{"formula": "Al4Ni3Co2Ti", "sg": "P4mm", "case": "substitutional zinc on the aluminum site (Zn_Al) (site 3 of 4), 1 in 16", "xc": "HSE", "energy of substitution [eV]": 0.8}
{"formula": "MnPt3Al2", "sg": "P4/mmm", "case": "Ga substituting for Pt (next to 8 Al and 4 Pt), 1 in 12", "xc": "GGA-PBEsol", "energy of substitution [eV]": 2.1}
{"formula": "SnSi3CGe3", "sg": "R3m", "case": "substitutional indium on the tin site (In_Sn), 1 in 4", "xc": "SevenNet-l3i5 (machine-learned potential)", "energy of substitution [eV]": -0.2}
{"formula": "GaAl7Sb8", "sg": "P3m1", "case": "Ti substituting for Al (site 3 of 7), 1 in 21", "xc": "HSE", "remark": "doubtful: it includes the strain energy of another functional's geometry", "energy of substitution [eV]": 1.1}
{"formula": "AlPtCaBa", "sg": "R3m", "case": "substitutional strontium on the barium site (Sr_Ba), 1 in 7", "xc": "PET-MAD-S 1.6 (machine-learned potential)", "energy of substitution [eV]": 0.0}
{"formula": "2H-tin(IV) sulfide", "case": "substitutional bromine on the sulfur site (Br_S), 1 in 18", "xc": "SevenNet-0+D3(BJ) (machine-learned potential)", "energy of substitution [eV]": -0.7}
{"formula": "MgNiSi", "sg": "P4/nmm", "case": "Cu substituting for Ni, 1 in 8", "xc": "MS-PBEl", "remark": "doubtful: it includes the strain energy of another functional's geometry", "energy of substitution [eV]": 0.7}
{"formula": "Al8Mo3", "sg": "C2/m", "case": "substitutional antimony on the molybdenum site (Sb_Mo) (11-fold site), 1 in 9", "xc": "GGA-PBEsol", "energy of substitution [eV]": 3.0}
{"formula": "hexagonal hafnium diboride", "case": "substitutional tellurium on the boron site (Te_B), 1 in 16", "xc": "r²SCAN", "energy of substitution [eV]": 10.2}
{"formula": "NbMo4Pt2Cu", "sg": "P-4m2", "case": "Mn substituting for Cu, 1 in 4", "xc": "GGA-PBEsol", "energy of substitution [eV]": -0.3}
{"formula": "HgMgSi2As4", "sg": "I-4", "case": "substitutional tellurium on the arsenic site (Te_As), 1 in 20", "xc": "r²SCAN", "energy of substitution [eV]": 1.2}
{"formula": "Zn2CdMgO4", "sg": "Pmm2", "case": "substitutional aluminum on the zinc site (Al_Zn), 1 in 8", "xc": "vdW-DF-C09", "remark": "doubtful: it includes the strain energy of another functional's geometry", "energy of substitution [eV]": -3.1}
{"formula": "VMgO3", "sg": "Cmcm", "case": "substitutional sulfur on the oxygen site (S_O) (2-fold site), 1 in 24", "xc": "GGA-PBEsol", "energy of substitution [eV]": 3.5}
{"formula": "PdSe2", "sg": "Pa-3", "case": "Ti substituting for Pd, 1 in 8", "xc": "rev-vdW-DF2", "remark": "doubtful: it includes the strain energy of another functional's geometry", "energy of substitution [eV]": -1.6}
{"formula": "Bi2AgIrO8", "sg": "P2/m", "case": "substitutional tellurium on the bismuth site (Te_Bi), 1 in 4", "xc": "PET-OMAD-S (machine-learned potential)", "remark": "doubtful: this method may have relaxed the cell to another structure than the given one", "energy of substitution [eV]": 0.4}
{"formula": "CdBr2 (cadmium(II) bromide)", "case": "substitutional thallium on the cadmium site (Tl_Cd) in a sheet, 1 in 12", "xc": "r²SCAN", "energy of substitution [eV]": 1.5}
{"formula": "SnAu2In2", "sg": "P-3m1", "case": "substitutional lithium on the gold site (Li_Au), 1 in 12", "xc": "PET-OMat-S (machine-learned potential)", "remark": "doubtful: it relaxed to a cell whose proportions differ from the given one's by over 8%", "energy of substitution [eV]": -0.1}
{"formula": "tetragonal PbTiO3", "sg": "P4mm", "case": "Ir substituting for Pb, 1 in 8", "xc": "r²SCAN", "remark": "doubtful: the run may have ended in a false, metastable or unconverged electronic or spin state", "energy of substitution [eV]": 4.0}
{"formula": "Rh6BaSi4", "sg": "P-6m2", "case": "substitutional germanium on the silicon site (Ge_Si) (9-fold site), 1 in 12", "xc": "r²SCAN", "energy of substitution [eV]": 1.0}
{"formula": "La4Sr", "sg": "I4/mmm", "case": "substitutional yttrium on the strontium site (Y_Sr), 1 in 5", "xc": "HSE", "energy of substitution [eV]": 0.2}
{"formula": "Ti3Ta4SiC4", "sg": "P3m1", "case": "Nb substituting for Ta (site 1 of 4), 1 in 16", "xc": "MACE-MPA-0 (machine-learned potential)", "energy of substitution [eV]": 0.1}
{"formula": "Sr2FeMoO6", "sg": "I4/m", "case": "Nb substituting for Mo, 1 in 4", "xc": "GGA-PBEsol", "energy of substitution [eV]": -2.3}
{"formula": "Hf2Te3", "sg": "R-3", "case": "substitutional bromine on the tellurium site (Br_Te), 1 in 18", "xc": "PET-OMAD-S (machine-learned potential)", "energy of substitution [eV]": 0.1}
{"formula": "chalcopyrite cadmium germanium diarsenide", "case": "substitutional copper on the germanium site (Cu_Ge), 1 in 8", "xc": "r²SCAN", "energy of substitution [eV]": 1.5}